[r2SCAN+D3(BJ)-ATM] K2VCl3F in Immm, Se_{Cl} (next to 1 V), sublattice concentration 1/15 (remark: not the ground state): total spin moment ms of the cell = 14 μ_B, largest local magnetic moment (spin contribution) = 2.377 μ_B
[HISS] Ru2Ni3Al5 in Cmmm, (100) surface plane, 6.1 Å thin film: density of states within about 0.2 eV of the Fermi energy = 0.365 states/eV per atom
[HSE06 hybrid DFT] Ti2Ru5Al3 in P2/m, (110) surface plane, 11.1 Å thin film: theoretical energy band gap = 0.0 eV
[PBEsol+D3] In3Ga2Al2Sb7 in Cm: theoretical HOMO-LUMO energy gap ΔEHL = 0.000 eV
[DFT (PBEsol)] Sr4O3 in P-43m: volume = 26 Å³/atom
[r2SCAN+rVV10] In4Ga2AsSb5 in P3m1, Hg_{In} (site 2 of 4), sublattice concentration 1/12 (remark: doubtful): total spin moment ms of the cell = 0.111 μ_B, largest local magnetic moment (spin contribution) = 0.012 μ_B
[r2SCAN meta-GGA] Ti6C5O in C2/m, (010) surface, 4.5 Å film: density of states within about 0.2 eV of the Fermi energy = 0.460 states/eV per atom
[MS-B86bl] fergusonite lutetium orthoniobate in C2/c, Er_{Lu}, sublattice concentration 1/4 (remark: doubtful: it includes the strain energy of another functional's geometry): substitution energy = -0.2 eV